{"compound": "an isolated pair of neutral Ga and Lu atoms", "system": "lowest electronic state found, spin-unrestricted", "method": "scalar-relativistic MP2", "remark": "unlike r2SCAN's", "net number of unpaired spins (1.5 Å apart)": 0.00, "net number of unpaired spins (1.6 Å apart)": 0.00}
{"compound": "free-standing h-BN monolayer with one B vacancy, the 3 atoms bordering it swapped for O, plus one Pd adatom", "method": "RPBE on r²SCAN+rVV10 geometries", "remark": "the same calculation in r2SCAN+rVV10 missed its lab check", "binding energy (at its deepest site, against the free atom, positive if bound) [eV]": 0.51, "energy relative to the free atom (at the transition state for passing through) [eV]": 1.51, "energy relative to an adatom on the pristine sheet (at its deepest site) [eV]": -0.03, "energy relative to an adatom on the pristine sheet (at the transition state for passing through) [eV]": 1.99}